First-principles data

We ran PBE on Sc3InN4 (P-43m) (-0.5% biaxial strain in the (111) plane) and found that its elastic strain energy is 0.631 meV/atom and its mean in-plane stress (negative in compression) is -1.220 GPa.